Calculated properties

Calculations on Ti2WSi6 (space group C222) with SevenNet-0 (machine-learned potential) yield a cell volume per atom of 14.0 Å3/atom.

With DFT-LDA, we obtain for Zn$_3$HgS$_4$ (space group P$\bar{4}$m2) a cell volume per atom of 19.9 Å3/atom.